GGA-PBE run on ordered TaWMoAs2.5P0.5 (Cm, no. 8) finished: N(E) within ~0.4 eV of E_F = 0.470 states/eV per atom, energy of mixing ΔE_mix (reference states: TaWMoP3 and TaWMoAs3, both in space group Amm2) = 10.82 meV atom⁻¹
r²SCAN run on RuVTiC (P-3m1, no. 164), Ir(Ru) center, 12.5% Ir finished: N(E) within ~0.4 eV of E_F = 0.665 states/eV per atom
GGA-PBEsol run on SnHgTi2 (Pmmm, no. 47), Bi(Sn) center, 12.5% Bi finished: N(E) within ~0.4 eV of E_F = 0.831 states/eV per atom
GGA-PBEsol run on Cu3AgTa2 (P3m1, no. 156) finished: N(E) within ~0.4 eV of E_F = 0.561 states/eV per atom